r2SCAN+rVV10 run on SrTi₂H₆ (P1̄, triclinic) finished: enthalpy of formation = -0.55 eV atom⁻¹
r2SCAN+rVV10 run on CdTe(011) (Pnma, orthorhombic) finished: surface formation energy = 0.31 J/m2
r2SCAN meta-GGA run on Ag₂IrGa (Amm2, orthorhombic) finished: enthalpy of formation = -0.16 eV atom⁻¹
r2SCAN+U run on NiOsO₄ (I4₁md, tetragonal) finished: energy by which the lowest altermagnetic ordering is favored over its best non-AM competitor = -54.3 meV per magnetic atom
HSEsol run on Na4Li7Cu3SiTe9 (C2221) finished: calculated electronic band gap = 1.86 eV
r2SCAN meta-GGA run on IrPtInSb (Pmn2₁, orthorhombic) finished: K0 = 152 GPa
r2SCAN+rVV10 run on Mg₄BAsSe₄ (Cmc2₁, orthorhombic) finished: enthalpy of formation = -1.11 eV atom⁻¹
r2SCAN meta-GGA run on Sr3As2 (P-3m1), no spin finished: density = 4.08 g/cm3, atomization energy per atom = 3.55 eV atom⁻¹